Computed values

| Compound | Symmetry | Functional | Density of states at the Fermi level with spin-orbit coupling [per eV per atom] |
|---|---|---|---|
| La4Sn2C | I4/mmm | r2SCAN | 0.13 |